Compound & Space group & System & Functional & Remark & Result \\
\hline
MgY$_{2}$Te$_{4}$ & I4$_{1}$/amd, no. 141 & bismuth substituting for tellurium, 1 in 16 & PBEsol & - & energy of substitution 2.29 eV \\
ordered Hf$_{0.5}$Zr$_{0.5}$C & P$\bar{3}$m1, no. 164 & neutral missing carbon atom (next to 6 Zr), 36-atom cell, from the pure elements & HSE06 & doubtful: it includes the strain energy of another functional's geometry & energy of formation 0.67 eV \\
(100) TaVMo surface & P4/nmm, no. 129 & 6.2 Å film & PBEsol & - & WF 3.92 eV \\
Pd$_{3}$C & R$\bar{3}$c, no. 167 & - & PBEsol & - & average volume per atom 12.8 Å^3/atom \\
CoPtNi$_{3}$Al$_{5}$ & P4mm, no. 99 & - & MVS & - & electronic density of states near the Fermi level (within about 0.4 eV) 0.455 states/eV per atom \\
Hf$_{4}$AuGaN$_{2}$ & P$\bar{6}$m2, no. 187 & - & PBEsol & - & elastic stiffness coefficient c$_{33}$ 305.8 GPa; elastic stiffness coefficient c$_{44}$ 102.5 GPa; Poisson's ratio (Voigt–Reuss–Hill average) 0.272; polycrystalline longitudinal elastic wave velocity v$_{l}$ 4.752 km s⁻¹; isotropic aggregate V$_{S}$ 2.661 km s⁻¹; θ$_{D}$ from elastic constants 354.8 K \\
PtPdTe$_{2}$Se$_{2}$ & P2$_{1}$/c, no. 14 & - & r²SCAN+rVV10 & - & lattice parameter a 6.416 angstrom; lattice constant b 6.369 angstrom; c 6.434 angstrom \\
hexagonal MnYMg14 & P-6m2, hexagonal & neutral Mg monovacancy (V_Mg) (next to 10 Mg and 2 Y), 32-site supercell & PBEsol & doubtful: the result may have an error that comes from the set-up or the analysis & maximum atom-resolved spin moment 3.874 Bohr magnetons \\